At the PW91 level, a (100)-oriented slab of TaWGe2Si2 (ca. 8 Å thick, in the ordered crystal's own setting) shows a computed band gap of 0.00 eV. At the HSE06@PBE level, BaGeF6(11-20) surface in R-3m, No. 166 (11.2 Å thick layer) shows a computed band gap of 7.88 eV.